Simulation summary

β-Si₃N₄(0001) terminated with 6.0 NH₂ and 6.0 NH groups per nm², reaction Si-N-H* + AlMe3 → Si-N-AlMe2* + CH4 (next cycle's ligand exchange; following N-H* + SiCl4 → N-SiCl3* + HCl and then N-SiCl3* + NH3 → N-SiCl2(NH2)* + HCl and then N-SiCl2(NH2)* + NH3 → N-SiCl(NH2)2* + HCl and then N-SiCl(NH2)2* + NH3 → N-Si(NH2)3* + HCl; the grafted Si is bonded to one NH of the surface), 1.50 nm² cell
functional: r2SCAN+rVV10
remark: charges from the smooth valence density
effective Bader charge at the TS geometry of the N atom taking part in the reaction: -1.83 e
effective Bader charge at the TS geometry of the H atom taking part in the reaction: 0.34 e
effective Bader charge at the TS geometry of the Al atom taking part in the reaction: 2.32 e
effective Bader charge at the TS geometry of the C atom taking part in the reaction: -0.54 e